When ScZrFe2RuAl in Cmc2_1 is calculated with DFT-r2SCAN, the crystallographic density Dx is 6.64 g/cc, the energy above the lowest-energy combination of other phases is 42 meV/atom, the cohesive energy of the solid is 5.25 eV per atom and the DOS at EF is 0.53 per eV per atom. When TlAgMgHgSe4 in I-4 is calculated with DFT-r2SCAN, the V/N is 28.5 Å³ per atom. When NiCuAl3 intermetallic in P-3m1 is calculated with DFT-r2SCAN, the crystallographic density Dx is 4.80 g/cc, the energy above the lowest-energy combination of other phases is 55 meV/atom, the cohesive energy of the solid is 4.27 eV per atom and the DOS at EF is 0.28 per eV per atom. When olivine MgMnSiO4 (element: Mn) is calculated with PBEsol+U+V, the average linear-response Hubbard U is 6.29 eV, the average metal–ligand intersite Hubbard V from linear response is 0.78 eV and the fraction of d character at the top of the valence band in PBEsol+U+V is 29 %. We ran r2SCAN+rVV10 on Na2HfTe3 (sodium hafnium telluride) in C2/m and found that its crystallographic density Dx is 5.76 g/cc, its energy above the lowest-energy combination of other phases is -50 meV/atom and its cohesive energy of the solid is 3.84 eV per atom. We ran RPBE on the (0001) face of CrRhO3 (chromium rhodium oxide) in R-3 and found that its adsorption energy of intact CO2 (RPBE) is -0.19 eV. When ScHf7W4C12 (scandium hafnium tungsten carbide) in Pm is calculated with DFT-r2SCAN, the crystallographic density Dx is 12.99 g/cc, the energy above the lowest-energy combination of other phases is 18 meV/atom, the cohesive energy of the solid is 7.93 eV per atom and the DOS at EF is 0.17 per eV per atom. When the (001) surface of BaIr2As2 in I4/mmm (another cut) is calculated with r2SCAN+rVV10, the E_surf is 0.87 J m-2. We ran r2SCAN+U on a neutral O vacancy in TlTiTaO6 in P21/c and found that its net moment change per monovacancy (ΔM_vac) is 0.00 Bohr magnetons. When MgTi2N3 in C2/m is calculated with DFT-r2SCAN, the adsorption energy E_ads of H at the r2SCAN level is -0.17 eV. We ran r2SCAN+rVV10 on CsTaSb2 in I4/mcm and found that its ΔHf is 0.06 eV per atom. We ran a hydrogen-like model (on r2SCAN+rVV10's band mass) on F_{O} in β-Bi2O3 (remark: a hydrogen-like estimate) and found that its dopant donor ionisation energy from the conduction-band edge calculated with HSE06 is 0.00 eV and its HSE06 energy separation between the deepest defect level and the nearest band edge is 0.00 eV.